molybdenum mononitride (Pnma), F interstitial migration, at the highest saddle for diffusion in three dimensions, F next to 3 N and 4 Mo, host N displaced off the lattice sites / r2SCAN meta-GGA (remark: rough, from a coarse k-mesh) / relaxation volume: 13.2 Å³
amorphous indium gallium oxide with an atomic In:Ga ratio of 2:1, Ga atom (bonded to 4 O; 3.90 Å from the defect) at interstitial H (charge -1; as H on metal; nearest metals In at 1.8 Å, In at 2.0 Å, In at 2.1 Å, Ga at 3.2 Å and In at 3.5 Å) / r2SCAN meta-GGA (remark: such values missed their lab check; a learned potential made the glass; usually not the lowest form at this charge) / quadrupole coupling C_Q of ⁷¹Ga: 19.5 MHz / field-gradient asymmetry η: 0.84
ferroelectric LiTaO3 (R3c), Ni on Li's site / r²SCAN with HSE06 band edges (remark: a further charge may be stable; this method missed its lab check) / highest stable charge: 3 e / lowest stable charge: -1 e
HfO₂(1̄11) (monoclinic, fluorinated, F coverage 18.3 nm⁻²), C atom (bonded to 2 H, N and C; C-N 1.48 Å, C-C 1.52 Å) of intact adsorbed Hf(NEtMe)4, coverage 0.76 per nm² / PBEsol ΔSCF on r²SCAN+rVV10 geometries (remark: not checked against measurements; the surface is metastable, as it has a lower form; a bond of the surface opens) / core-level C 1s binding-energy shift (relative to C bonded to 2 H, N and C in gaseous Hf(NEtMe)4): 1.50 eV